Relaxed structures from a DFT study of an adlayer of CO on Al-terminated NiAl(100)

They can include metastable forms and reference structures, such as a clean host or a free molecule. Learned potentials proposed many of the starting structures, and made any amorphous part.

A slab (Al48C5Ni36O5), relaxed in rev-vdW-DF2 with the first 48 atoms held:
94
Lattice="10.3862 0 0 -3.9947 9.5872 0 0 0 27.5" pbc="T T F"
Al 1.997 0.4 6
Al 5.992 1.198 6
Al -0.399 1.997 6
Al 3.595 2.796 6
Al 7.59 3.595 6
Al 1.198 4.394 6
Al 5.193 5.193 6
Al -1.198 5.992 6
Al 2.796 6.791 6
Al 6.791 7.59 6
Al 0.399 8.389 6
Al 4.394 9.188 6
Ni 0 0 7.44
Ni 3.995 0.799 7.44
Ni 7.989 1.598 7.44
Ni 1.598 2.397 7.44
Ni 5.593 3.196 7.44
Ni -0.799 3.995 7.44
Ni 3.196 4.794 7.44
Ni 7.19 5.593 7.44
Ni 0.799 6.392 7.44
Ni 4.794 7.19 7.44
Ni -1.598 7.989 7.44
Ni 2.397 8.788 7.44
Al 1.997 0.4 8.881
Al 5.992 1.198 8.881
Al -0.399 1.997 8.881
Al 3.595 2.796 8.881
Al 7.59 3.595 8.881
Al 1.198 4.394 8.881
Al 5.193 5.193 8.881
Al -1.198 5.992 8.881
Al 2.796 6.791 8.881
Al 6.791 7.59 8.881
Al 0.399 8.389 8.881
Al 4.394 9.188 8.881
Ni 0 0 10.321
Ni 3.995 0.799 10.321
Ni 7.989 1.598 10.321
Ni 1.598 2.397 10.321
Ni 5.593 3.196 10.321
Ni -0.799 3.995 10.321
Ni 3.196 4.794 10.321
Ni 7.19 5.593 10.321
Ni 0.799 6.392 10.321
Ni 4.794 7.19 10.321
Ni -1.598 7.989 10.321
Ni 2.397 8.788 10.321
Al 1.995 0.388 11.724
Al 5.992 1.204 11.733
Al -0.414 1.994 11.733
Al 3.604 2.801 11.727
Al 7.569 3.582 11.72
Al 1.191 4.397 11.733
Al -1.19 6.005 11.731
Al 2.808 6.787 11.727
Al 0.403 8.392 11.725
Al 4.395 9.186 11.735
Al 5.203 5.194 11.763
Al 6.791 7.582 11.76
Ni -0.003 0.013 13.129
Ni 3.995 0.804 13.103
Ni 1.629 2.353 13.123
Ni 3.177 4.771 13.126
Ni 4.767 7.202 13.126
Ni 7.955 1.568 13.209
Ni 5.544 3.247 13.201
Ni -0.828 3.981 13.17
Ni 7.24 5.552 13.161
Ni 0.839 6.429 13.172
Ni -1.629 8.023 13.157
Ni 2.442 8.756 13.162
Al 6.01 1.224 14.567
Al -0.373 2.087 14.592
Al 7.562 3.53 14.559
Al 1.112 4.289 14.573
Al -1.025 6.046 14.592
Al 0.382 8.354 14.561
Al 1.975 0.409 14.695
Al 3.545 2.784 14.695
Al 2.788 6.785 14.74
Al 4.353 9.135 14.773
Al 6.871 7.57 14.887
Al 5.289 5.043 15.04
C 4.976 7.002 15.112
C 10.114 0.269 15.227
C 2.821 4.883 15.225
C 7.565 5.722 15.191
C 4.302 0.585 15.269
O 3.185 1.316 15.838
O 3.9 4.163 15.916
O 6.924 4.627 15.934
O 3.911 7.711 15.903
O -3.167 9.12 15.887

A slab (Al48C5Ni36O5), relaxed in rev-vdW-DF2 with the first 48 atoms held:
94
Lattice="10.3862 0 0 -3.9947 9.5872 0 0 0 27.5" pbc="T T F"
Al 1.997 0.4 6
Al 5.992 1.198 6
Al -0.399 1.997 6
Al 3.595 2.796 6
Al 7.59 3.595 6
Al 1.198 4.394 6
Al 5.193 5.193 6
Al -1.198 5.992 6
Al 2.796 6.791 6
Al 6.791 7.59 6
Al 0.399 8.389 6
Al 4.394 9.188 6
Ni 0 0 7.44
Ni 3.995 0.799 7.44
Ni 7.989 1.598 7.44
Ni 1.598 2.397 7.44
Ni 5.593 3.196 7.44
Ni -0.799 3.995 7.44
Ni 3.196 4.794 7.44
Ni 7.19 5.593 7.44
Ni 0.799 6.392 7.44
Ni 4.794 7.19 7.44
Ni -1.598 7.989 7.44
Ni 2.397 8.788 7.44
Al 1.997 0.4 8.881
Al 5.992 1.198 8.881
Al -0.399 1.997 8.881
Al 3.595 2.796 8.881
Al 7.59 3.595 8.881
Al 1.198 4.394 8.881
Al 5.193 5.193 8.881
Al -1.198 5.992 8.881
Al 2.796 6.791 8.881
Al 6.791 7.59 8.881
Al 0.399 8.389 8.881
Al 4.394 9.188 8.881
Ni 0 0 10.321
Ni 3.995 0.799 10.321
Ni 7.989 1.598 10.321
Ni 1.598 2.397 10.321
Ni 5.593 3.196 10.321
Ni -0.799 3.995 10.321
Ni 3.196 4.794 10.321
Ni 7.19 5.593 10.321
Ni 0.799 6.392 10.321
Ni 4.794 7.19 10.321
Ni -1.598 7.989 10.321
Ni 2.397 8.788 10.321
Al 2.011 0.4 11.738
Al 6.003 1.193 11.744
Al -0.411 2.011 11.748
Al 3.6 2.784 11.738
Al 7.575 3.589 11.737
Al 1.181 4.4 11.747
Al 5.189 5.183 11.73
Al -1.198 6.008 11.737
Al 2.793 6.783 11.736
Al 6.798 7.598 11.73
Al 0.409 8.381 11.744
Al 4.4 9.194 11.736
Ni 0.027 0.011 13.093
Ni 4.018 0.783 13.138
Ni 1.601 2.395 13.147
Ni -0.842 4.023 13.133
Ni 3.196 4.764 13.093
Ni 7.155 5.616 13.122
Ni 4.796 7.189 13.082
Ni 7.998 1.575 13.211
Ni 5.564 3.22 13.193
Ni 0.823 6.393 13.211
Ni -1.631 8.006 13.193
Ni 2.468 8.741 13.163
Al 6.071 1.206 14.595
Al 7.498 3.58 14.591
Al -1.22 6.083 14.591
Al 0.423 8.313 14.595
Al 1.975 0.47 14.71
Al -0.384 2.095 14.693
Al 3.522 2.79 14.71
Al 1.114 4.343 14.693
Al 2.834 6.804 14.746
Al 4.397 9.148 14.745
Al 5.156 5.093 14.751
Al 6.87 7.663 14.751
C 5.072 7.005 15.113
C 10.19 0.232 15.175
C 2.906 4.885 15.174
C 4.355 0.559 15.285
C -1.227 4.28 15.342
O 3.246 1.298 15.85
O -0.116 3.539 15.901
O 4 4.152 15.891
O 3.997 7.722 15.888
O -3.093 9.092 15.891

A slab (Al48C5Ni36O5), relaxed in rev-vdW-DF2 with the first 48 atoms held:
94
Lattice="10.3862 0 0 -3.9947 9.5872 0 0 0 27.5" pbc="T T F"
Al 1.997 0.4 6
Al 5.992 1.198 6
Al -0.399 1.997 6
Al 3.595 2.796 6
Al 7.59 3.595 6
Al 1.198 4.394 6
Al 5.193 5.193 6
Al -1.198 5.992 6
Al 2.796 6.791 6
Al 6.791 7.59 6
Al 0.399 8.389 6
Al 4.394 9.188 6
Ni 0 0 7.44
Ni 3.995 0.799 7.44
Ni 7.989 1.598 7.44
Ni 1.598 2.397 7.44
Ni 5.593 3.196 7.44
Ni -0.799 3.995 7.44
Ni 3.196 4.794 7.44
Ni 7.19 5.593 7.44
Ni 0.799 6.392 7.44
Ni 4.794 7.19 7.44
Ni -1.598 7.989 7.44
Ni 2.397 8.788 7.44
Al 1.997 0.4 8.881
Al 5.992 1.198 8.881
Al -0.399 1.997 8.881
Al 3.595 2.796 8.881
Al 7.59 3.595 8.881
Al 1.198 4.394 8.881
Al 5.193 5.193 8.881
Al -1.198 5.992 8.881
Al 2.796 6.791 8.881
Al 6.791 7.59 8.881
Al 0.399 8.389 8.881
Al 4.394 9.188 8.881
Ni 0 0 10.321
Ni 3.995 0.799 10.321
Ni 7.989 1.598 10.321
Ni 1.598 2.397 10.321
Ni 5.593 3.196 10.321
Ni -0.799 3.995 10.321
Ni 3.196 4.794 10.321
Ni 7.19 5.593 10.321
Ni 0.799 6.392 10.321
Ni 4.794 7.19 10.321
Ni -1.598 7.989 10.321
Ni 2.397 8.788 10.321
Al 2.006 0.403 11.743
Al 5.994 1.196 11.736
Al -0.409 2 11.738
Al 3.594 2.795 11.741
Al 7.571 3.588 11.74
Al 1.182 4.402 11.745
Al 5.195 5.181 11.745
Al -1.198 6.001 11.723
Al 2.801 6.783 11.727
Al 6.802 7.592 11.741
Al 0.405 8.396 11.731
Al 4.408 9.182 11.73
Ni 0.028 0.015 13.11
Ni 4.011 0.805 13.136
Ni -0.825 3.999 13.116
Ni 3.175 4.769 13.108
Ni 4.802 7.173 13.096
Ni 2.475 8.742 13.147
Ni 7.974 1.55 13.165
Ni 1.604 2.401 13.178
Ni 5.552 3.225 13.208
Ni 7.181 5.618 13.192
Ni 0.812 6.425 13.152
Ni -1.625 8 13.207
Al -1.207 6.032 14.538
Al 6.072 1.212 14.586
Al 7.497 3.579 14.578
Al 0.43 8.328 14.564
Al 1.987 0.45 14.725
Al -0.388 2.065 14.677
Al 3.482 2.784 14.725
Al 1.025 4.425 14.734
Al 2.816 6.816 14.728
Al 4.381 9.145 14.742
Al 5.128 5.067 14.783
Al 6.862 7.652 14.764
C 5.066 6.98 15.134
C 10.181 0.2 15.173
C 2.849 4.893 15.168
C 4.365 0.559 15.284
C -1.08 3.811 15.272
O 3.255 1.282 15.865
O 3.922 4.157 15.902
O -0.455 4.977 15.887
O 3.983 7.714 15.878
O -3.101 9.086 15.905

A slab (Al48C5Ni36O5), relaxed in rev-vdW-DF2 with the first 48 atoms held:
94
Lattice="10.3862 0 0 -3.9947 9.5872 0 0 0 27.5" pbc="T T F"
Al 1.997 0.4 6
Al 5.992 1.198 6
Al -0.399 1.997 6
Al 3.595 2.796 6
Al 7.59 3.595 6
Al 1.198 4.394 6
Al 5.193 5.193 6
Al -1.198 5.992 6
Al 2.796 6.791 6
Al 6.791 7.59 6
Al 0.399 8.389 6
Al 4.394 9.188 6
Ni 0 0 7.44
Ni 3.995 0.799 7.44
Ni 7.989 1.598 7.44
Ni 1.598 2.397 7.44
Ni 5.593 3.196 7.44
Ni -0.799 3.995 7.44
Ni 3.196 4.794 7.44
Ni 7.19 5.593 7.44
Ni 0.799 6.392 7.44
Ni 4.794 7.19 7.44
Ni -1.598 7.989 7.44
Ni 2.397 8.788 7.44
Al 1.997 0.4 8.881
Al 5.992 1.198 8.881
Al -0.399 1.997 8.881
Al 3.595 2.796 8.881
Al 7.59 3.595 8.881
Al 1.198 4.394 8.881
Al 5.193 5.193 8.881
Al -1.198 5.992 8.881
Al 2.796 6.791 8.881
Al 6.791 7.59 8.881
Al 0.399 8.389 8.881
Al 4.394 9.188 8.881
Ni 0 0 10.321
Ni 3.995 0.799 10.321
Ni 7.989 1.598 10.321
Ni 1.598 2.397 10.321
Ni 5.593 3.196 10.321
Ni -0.799 3.995 10.321
Ni 3.196 4.794 10.321
Ni 7.19 5.593 10.321
Ni 0.799 6.392 10.321
Ni 4.794 7.19 10.321
Ni -1.598 7.989 10.321
Ni 2.397 8.788 10.321
Al 1.989 0.394 11.732
Al 5.992 1.21 11.743
Al -0.41 1.991 11.737
Al 3.604 2.805 11.74
Al 7.6 3.584 11.742
Al 1.21 4.395 11.726
Al 5.21 5.191 11.744
Al -1.188 5.992 11.736
Al 2.787 6.804 11.737
Al 6.792 7.582 11.74
Al 0.387 8.383 11.735
Al 4.375 9.193 11.748
Ni 3.964 0.818 13.13
Ni 1.581 2.399 13.082
Ni 3.198 4.832 13.093
Ni 7.227 5.576 13.136
Ni 4.79 7.191 13.136
Ni 2.355 8.8 13.141
Ni 6.378 9.57 13.1
Ni 8.002 1.597 13.218
Ni 5.594 3.208 13.207
Ni -0.732 3.963 13.15
Ni 0.816 6.348 13.19
Ni -1.629 8.026 13.187
Al 5.968 1.268 14.616
Al 7.618 3.526 14.606
Al -1.111 6.022 14.577
Al 0.301 8.37 14.583
Al -0.38 2.01 14.743
Al 3.653 2.831 14.694
Al 1.209 4.387 14.743
Al 5.276 5.294 14.695
Al 2.817 6.77 14.711
Al 6.742 7.595 14.711
Al 4.305 9.093 14.691
Al 1.953 0.302 14.751
C 1.834 2.213 15.092
C 10.072 0.096 15.191
C 3.488 4.755 15.161
C 7.6 5.357 15.312
C 1.986 9.019 15.315
O 0.784 2.96 15.863
O 2.328 5.372 15.868
O 6.498 6.108 15.878
O 3.083 8.245 15.871
O -3.202 8.962 15.898

A slab (Al48C6Ni36O6), relaxed in rev-vdW-DF2 with the first 48 atoms held:
96
Lattice="10.3862 0 0 -3.9947 9.5872 0 0 0 27.5" pbc="T T F"
Al 1.997 0.4 6
Al 5.992 1.198 6
Al -0.399 1.997 6
Al 3.595 2.796 6
Al 7.59 3.595 6
Al 1.198 4.394 6
Al 5.193 5.193 6
Al -1.198 5.992 6
Al 2.796 6.791 6
Al 6.791 7.59 6
Al 0.399 8.389 6
Al 4.394 9.188 6
Ni 0 0 7.44
Ni 3.995 0.799 7.44
Ni 7.989 1.598 7.44
Ni 1.598 2.397 7.44
Ni 5.593 3.196 7.44
Ni -0.799 3.995 7.44
Ni 3.196 4.794 7.44
Ni 7.19 5.593 7.44
Ni 0.799 6.392 7.44
Ni 4.794 7.19 7.44
Ni -1.598 7.989 7.44
Ni 2.397 8.788 7.44
Al 1.997 0.4 8.881
Al 5.992 1.198 8.881
Al -0.399 1.997 8.881
Al 3.595 2.796 8.881
Al 7.59 3.595 8.881
Al 1.198 4.394 8.881
Al 5.193 5.193 8.881
Al -1.198 5.992 8.881
Al 2.796 6.791 8.881
Al 6.791 7.59 8.881
Al 0.399 8.389 8.881
Al 4.394 9.188 8.881
Ni 0 0 10.321
Ni 3.995 0.799 10.321
Ni 7.989 1.598 10.321
Ni 1.598 2.397 10.321
Ni 5.593 3.196 10.321
Ni -0.799 3.995 10.321
Ni 3.196 4.794 10.321
Ni 7.19 5.593 10.321
Ni 0.799 6.392 10.321
Ni 4.794 7.19 10.321
Ni -1.598 7.989 10.321
Ni 2.397 8.788 10.321
Al 2.004 0.39 11.734
Al 5.992 1.198 11.734
Al -0.406 2.007 11.735
Al 3.595 2.796 11.725
Al 7.597 3.585 11.734
Al 1.198 4.394 11.734
Al 5.186 5.203 11.734
Al -1.198 5.992 11.725
Al 2.803 6.781 11.734
Al 6.791 7.59 11.734
Al 0.393 8.399 11.734
Al 4.394 9.188 11.725
Ni 4 0.854 13.107
Ni 7.983 1.543 13.107
Ni -0.793 4.05 13.107
Ni 3.19 4.738 13.107
Ni 4.8 7.246 13.107
Ni -1.604 7.934 13.107
Ni 0.013 0.046 13.161
Ni 1.585 2.35 13.161
Ni 5.606 3.242 13.161
Ni 7.177 5.546 13.161
Ni 0.812 6.438 13.16
Ni 2.384 8.742 13.161
Al 2.025 0.439 14.719
Al 5.992 1.198 14.651
Al -0.428 1.958 14.719
Al 3.595 2.796 14.729
Al 7.618 3.636 14.719
Al 1.198 4.394 14.651
Al 5.164 5.153 14.719
Al -1.198 5.992 14.729
Al 2.825 6.831 14.719
Al 6.791 7.589 14.651
Al 0.371 8.35 14.719
Al 4.395 9.188 14.729
C 4.213 0.677 15.185
C 7.771 1.721 15.185
C -0.581 3.873 15.185
C 2.977 4.916 15.184
C 5.012 7.068 15.185
C -1.816 8.111 15.185
O 8.853 0.991 15.893
O 3.13 1.407 15.893
O 4.059 4.186 15.893
O -1.663 4.603 15.893
O -0.734 7.382 15.893
O 3.931 7.799 15.893

A slab (Al48C6Ni36O6), relaxed in rev-vdW-DF2 with the first 48 atoms held:
96
Lattice="10.3862 0 0 -3.9947 9.5872 0 0 0 27.5" pbc="T T F"
Al 1.997 0.4 6
Al 5.992 1.198 6
Al -0.399 1.997 6
Al 3.595 2.796 6
Al 7.59 3.595 6
Al 1.198 4.394 6
Al 5.193 5.193 6
Al -1.198 5.992 6
Al 2.796 6.791 6
Al 6.791 7.59 6
Al 0.399 8.389 6
Al 4.394 9.188 6
Ni 0 0 7.44
Ni 3.995 0.799 7.44
Ni 7.989 1.598 7.44
Ni 1.598 2.397 7.44
Ni 5.593 3.196 7.44
Ni -0.799 3.995 7.44
Ni 3.196 4.794 7.44
Ni 7.19 5.593 7.44
Ni 0.799 6.392 7.44
Ni 4.794 7.19 7.44
Ni -1.598 7.989 7.44
Ni 2.397 8.788 7.44
Al 1.997 0.4 8.881
Al 5.992 1.198 8.881
Al -0.399 1.997 8.881
Al 3.595 2.796 8.881
Al 7.59 3.595 8.881
Al 1.198 4.394 8.881
Al 5.193 5.193 8.881
Al -1.198 5.992 8.881
Al 2.796 6.791 8.881
Al 6.791 7.59 8.881
Al 0.399 8.389 8.881
Al 4.394 9.188 8.881
Ni 0 0 10.321
Ni 3.995 0.799 10.321
Ni 7.989 1.598 10.321
Ni 1.598 2.397 10.321
Ni 5.593 3.196 10.321
Ni -0.799 3.995 10.321
Ni 3.196 4.794 10.321
Ni 7.19 5.593 10.321
Ni 0.799 6.392 10.321
Ni 4.794 7.19 10.321
Ni -1.598 7.989 10.321
Ni 2.397 8.788 10.321
Al 2.003 0.398 11.725
Al 6.001 1.211 11.723
Al -0.408 1.999 11.747
Al 3.615 2.796 11.726
Al 7.583 3.58 11.749
Al 1.198 4.401 11.747
Al -1.208 6.01 11.744
Al 2.78 6.772 11.724
Al 0.394 8.39 11.713
Al 4.403 9.191 11.728
Al 5.195 5.186 11.753
Al 6.789 7.583 11.757
Ni 4.025 0.807 13.113
Ni 1.652 2.363 13.139
Ni -0.779 4.022 13.111
Ni 3.208 4.739 13.108
Ni 7.171 5.569 13.12
Ni 4.718 7.21 13.083
Ni 2.412 8.767 13.106
Ni -3.96 9.58 13.122
Ni 7.971 1.539 13.192
Ni 5.587 3.225 13.209
Ni 0.774 6.428 13.174
Ni -1.613 8.043 13.153
Al 6.052 1.236 14.575
Al -0.354 1.993 14.633
Al 0.387 8.348 14.55
Al 1.991 0.409 14.735
Al 3.543 2.777 14.714
Al 7.574 3.59 14.721
Al 1.077 4.314 14.709
Al 2.734 6.755 14.689
Al -1.071 6.042 14.756
Al 4.358 9.145 14.755
Al 6.753 7.662 14.871
Al 5.203 5.109 15.004
C 7.422 5.836 15.075
C 4.866 7.055 15.082
C 10.163 0.183 15.225
C -0.911 3.735 15.213
C 2.856 4.837 15.159
C 4.354 0.57 15.282
O 3.242 1.292 15.856
O 3.918 4.149 15.925
O -0.262 4.833 15.935
O 6.78 4.793 15.914
O 3.774 7.754 15.859
O -3.102 9.084 15.946

A slab (Al48C6Ni36O6), relaxed in rev-vdW-DF2 with the first 48 atoms held:
96
Lattice="10.3862 0 0 -3.9947 9.5872 0 0 0 27.5" pbc="T T F"
Al 1.997 0.4 6
Al 5.992 1.198 6
Al -0.399 1.997 6
Al 3.595 2.796 6
Al 7.59 3.595 6
Al 1.198 4.394 6
Al 5.193 5.193 6
Al -1.198 5.992 6
Al 2.796 6.791 6
Al 6.791 7.59 6
Al 0.399 8.389 6
Al 4.394 9.188 6
Ni 0 0 7.44
Ni 3.995 0.799 7.44
Ni 7.989 1.598 7.44
Ni 1.598 2.397 7.44
Ni 5.593 3.196 7.44
Ni -0.799 3.995 7.44
Ni 3.196 4.794 7.44
Ni 7.19 5.593 7.44
Ni 0.799 6.392 7.44
Ni 4.794 7.19 7.44
Ni -1.598 7.989 7.44
Ni 2.397 8.788 7.44
Al 1.997 0.4 8.881
Al 5.992 1.198 8.881
Al -0.399 1.997 8.881
Al 3.595 2.796 8.881
Al 7.59 3.595 8.881
Al 1.198 4.394 8.881
Al 5.193 5.193 8.881
Al -1.198 5.992 8.881
Al 2.796 6.791 8.881
Al 6.791 7.59 8.881
Al 0.399 8.389 8.881
Al 4.394 9.188 8.881
Ni 0 0 10.321
Ni 3.995 0.799 10.321
Ni 7.989 1.598 10.321
Ni 1.598 2.397 10.321
Ni 5.593 3.196 10.321
Ni -0.799 3.995 10.321
Ni 3.196 4.794 10.321
Ni 7.19 5.593 10.321
Ni 0.799 6.392 10.321
Ni 4.794 7.19 10.321
Ni -1.598 7.989 10.321
Ni 2.397 8.788 10.321
Al 1.994 0.401 11.74
Al 5.979 1.192 11.735
Al -0.397 2.001 11.736
Al 3.603 2.789 11.737
Al 7.59 3.595 11.721
Al 1.191 4.402 11.737
Al 5.191 5.19 11.736
Al -1.186 5.998 11.735
Al 2.8 6.79 11.739
Al 6.785 7.601 11.734
Al 0.399 8.389 11.741
Al 4.4 9.177 11.734
Ni 0 0.044 13.104
Ni 3.953 0.77 13.114
Ni 7.959 1.552 13.129
Ni 5.641 3.21 13.091
Ni -0.848 3.981 13.091
Ni 7.221 5.638 13.129
Ni 0.841 6.42 13.114
Ni 4.793 7.146 13.104
Ni 1.623 2.434 13.169
Ni 3.171 4.757 13.17
Ni -1.628 7.972 13.189
Ni 2.427 8.806 13.188
Al 2.054 0.443 14.721
Al 6.042 1.237 14.721
Al -0.404 1.929 14.689
Al 3.594 2.779 14.716
Al 7.59 3.595 14.689
Al 1.2 4.412 14.716
Al 5.197 5.261 14.689
Al -1.248 5.953 14.721
Al 2.739 6.747 14.721
Al 6.779 7.556 14.733
Al 0.399 8.389 14.683
Al 4.406 9.222 14.732
C 4.235 0.659 15.2
C 5.419 3.398 15.155
C -0.625 3.793 15.155
C 0.559 6.531 15.2
C 4.532 7.324 15.19
C -3.733 9.454 15.19
O 9.54 0.581 15.895
O 3.152 1.389 15.909
O 6.501 2.648 15.864
O -1.707 4.543 15.864
O 1.643 5.802 15.909
O 5.64 6.609 15.895

A slab (Al48C6Ni36O6), relaxed in rev-vdW-DF2 with the first 48 atoms held:
96
Lattice="10.3862 0 0 -3.9947 9.5872 0 0 0 27.5" pbc="T T F"
Al 1.997 0.4 6
Al 5.992 1.198 6
Al -0.399 1.997 6
Al 3.595 2.796 6
Al 7.59 3.595 6
Al 1.198 4.394 6
Al 5.193 5.193 6
Al -1.198 5.992 6
Al 2.796 6.791 6
Al 6.791 7.59 6
Al 0.399 8.389 6
Al 4.394 9.188 6
Ni 0 0 7.44
Ni 3.995 0.799 7.44
Ni 7.989 1.598 7.44
Ni 1.598 2.397 7.44
Ni 5.593 3.196 7.44
Ni -0.799 3.995 7.44
Ni 3.196 4.794 7.44
Ni 7.19 5.593 7.44
Ni 0.799 6.392 7.44
Ni 4.794 7.19 7.44
Ni -1.598 7.989 7.44
Ni 2.397 8.788 7.44
Al 1.997 0.4 8.881
Al 5.992 1.198 8.881
Al -0.399 1.997 8.881
Al 3.595 2.796 8.881
Al 7.59 3.595 8.881
Al 1.198 4.394 8.881
Al 5.193 5.193 8.881
Al -1.198 5.992 8.881
Al 2.796 6.791 8.881
Al 6.791 7.59 8.881
Al 0.399 8.389 8.881
Al 4.394 9.188 8.881
Ni 0 0 10.321
Ni 3.995 0.799 10.321
Ni 7.989 1.598 10.321
Ni 1.598 2.397 10.321
Ni 5.593 3.196 10.321
Ni -0.799 3.995 10.321
Ni 3.196 4.794 10.321
Ni 7.19 5.593 10.321
Ni 0.799 6.392 10.321
Ni 4.794 7.19 10.321
Ni -1.598 7.989 10.321
Ni 2.397 8.788 10.321
Al 2.006 0.388 11.729
Al 5.994 1.199 11.733
Al -0.414 2.005 11.729
Al 3.591 2.805 11.72
Al 7.596 3.585 11.743
Al 1.2 4.399 11.736
Al 5.191 5.203 11.735
Al -1.196 5.988 11.736
Al 2.8 6.787 11.735
Al 6.79 7.589 11.732
Al 0.393 8.4 11.736
Al 4.396 9.179 11.725
Ni 3.997 0.864 13.098
Ni 7.987 1.519 13.125
Ni 1.57 2.351 13.131
Ni -0.754 4.017 13.108
Ni 3.187 4.757 13.104
Ni 4.798 7.227 13.111
Ni -1.608 7.943 13.109
Ni 0.017 0.039 13.158
Ni 5.586 3.246 13.155
Ni 7.183 5.575 13.171
Ni 0.81 6.446 13.163
Ni 2.388 8.752 13.167
Al 7.572 3.614 14.645
Al 2.036 0.462 14.701
Al 5.988 1.225 14.655
Al -0.394 1.942 14.711
Al 3.601 2.82 14.707
Al 1.125 4.32 14.679
Al 5.176 5.143 14.745
Al -1.193 6.069 14.737
Al 2.814 6.832 14.717
Al 6.797 7.566 14.662
Al 0.362 8.38 14.726
Al 4.426 9.171 14.72
C 4.209 0.709 15.178
C 7.782 1.69 15.186
C -0.99 4.197 15.178
C 2.895 4.919 15.17
C 5.004 7.057 15.185
C -1.831 8.164 15.201
O 8.864 1 15.888
O 3.124 1.445 15.877
O 0.007 3.36 15.864
O 4.002 4.214 15.88
O -0.744 7.439 15.921
O 3.92 7.805 15.887

A slab (Al48C8Ni36O8), relaxed in rev-vdW-DF2 with the first 48 atoms held:
100
Lattice="10.3862 0 0 -3.9947 9.5872 0 0 0 27.5" pbc="T T F"
Al 1.997 0.4 6
Al 5.992 1.198 6
Al -0.399 1.997 6
Al 3.595 2.796 6
Al 7.59 3.595 6
Al 1.198 4.394 6
Al 5.193 5.193 6
Al -1.198 5.992 6
Al 2.796 6.791 6
Al 6.791 7.59 6
Al 0.399 8.389 6
Al 4.394 9.188 6
Ni 0 0 7.44
Ni 3.995 0.799 7.44
Ni 7.989 1.598 7.44
Ni 1.598 2.397 7.44
Ni 5.593 3.196 7.44
Ni -0.799 3.995 7.44
Ni 3.196 4.794 7.44
Ni 7.19 5.593 7.44
Ni 0.799 6.392 7.44
Ni 4.794 7.19 7.44
Ni -1.598 7.989 7.44
Ni 2.397 8.788 7.44
Al 1.997 0.4 8.881
Al 5.992 1.198 8.881
Al -0.399 1.997 8.881
Al 3.595 2.796 8.881
Al 7.59 3.595 8.881
Al 1.198 4.394 8.881
Al 5.193 5.193 8.881
Al -1.198 5.992 8.881
Al 2.796 6.791 8.881
Al 6.791 7.59 8.881
Al 0.399 8.389 8.881
Al 4.394 9.188 8.881
Ni 0 0 10.321
Ni 3.995 0.799 10.321
Ni 7.989 1.598 10.321
Ni 1.598 2.397 10.321
Ni 5.593 3.196 10.321
Ni -0.799 3.995 10.321
Ni 3.196 4.794 10.321
Ni 7.19 5.593 10.321
Ni 0.799 6.392 10.321
Ni 4.794 7.19 10.321
Ni -1.598 7.989 10.321
Ni 2.397 8.788 10.321
Al 1.989 0.396 11.743
Al 5.992 1.199 11.73
Al -0.391 2.001 11.743
Al 3.615 2.798 11.743
Al 7.59 3.595 11.707
Al 1.178 4.392 11.743
Al 5.185 5.189 11.743
Al -1.198 5.992 11.73
Al 2.805 6.795 11.743
Al 6.811 7.592 11.743
Al 0.399 8.389 11.707
Al 4.374 9.186 11.742
Ni 10.33 0.017 13.098
Ni 3.954 0.793 13.144
Ni 8.031 1.603 13.144
Ni 1.654 2.38 13.099
Ni 5.658 3.221 13.131
Ni -0.866 3.97 13.131
Ni 3.139 4.811 13.098
Ni 7.149 5.587 13.144
Ni 0.84 6.397 13.144
Ni 4.85 7.174 13.098
Ni -1.532 8.014 13.131
Ni 2.33 8.764 13.13
Al 5.993 1.198 14.598
Al -1.197 5.992 14.598
Al 7.59 3.596 14.704
Al 0.4 8.39 14.704
Al 3.643 2.716 14.773
Al 1.151 4.472 14.771
Al 6.839 7.509 14.773
Al 4.347 9.266 14.771
Al 2.127 0.407 14.948
Al -0.531 1.987 14.949
Al 5.323 5.201 14.949
Al 2.665 6.781 14.949
C 1.333 2.536 15.046
C 3.458 4.651 15.047
C 4.529 7.33 15.046
C -3.732 9.445 15.047
C 5.589 2.95 15.187
C -0.795 4.24 15.186
C -1.601 7.743 15.187
C 2.401 9.034 15.186
O 9.611 0.428 15.904
O 2.371 1.966 15.904
O 2.421 5.222 15.904
O 5.567 6.76 15.904
O 8.923 3.223 15.966
O 6.257 3.968 15.966
O 1.733 8.016 15.966
O -0.933 8.762 15.966
